First-principles data

BiNi₂V in #129
functional: r2SCAN
bulk modulus: 67 GPa

GaLiS₂ in #122, Zn atom occupying a Ga lattice site
functional: the study of a defect (r2SCAN+rVV10, against HSE06's band edges, with one trapped carrier's self-interaction removed)
defect formation energy for a midgap Fermi level, minimized over the allowed atomic chemical potentials: -0.10 eV

PoO₂ in #61
functional: r2SCAN
shear elastic modulus: 36 GPa
modulus of elasticity: 80 GPa

Al₁₇Lu₄Gd₈Si₃O₄₅N₃ in #1
functional: HSE06
calculated band gap: 4.44 eV

CoBiS in #198
functional: RPBE
RPBE adsorption energy of H: 0.17 eV

TiBeK₂O₄ in #29
functional: r2SCAN+rVV10
net spin moment: 0.00 μB/atom

Ni10Cu2Zn4N3 in I4/mmm, (001) surface
functional: the study of adsorption in HSE06+D4 (starting from r2SCAN's structures)
adsorption energy of nitrogen from HSE06 with the D4 dispersion correction: 0.38 eV
adsorption energy of oxygen from HSE06 with the D4 dispersion correction: 0.33 eV
HSE06+D4 adsorption energy difference (N minus O): 0.05 eV

Zr₅Ge₂Bi₂ in #64
functional: r2SCAN
net spin moment: 0.00 μB/atom